crystal; symmetry; functional; K0 [GPa]
monoclinic Ni₁₀HgAu; C2/m; PBEsol; 206
tetragonal ScHfCu; I4mm; PBEsol; 96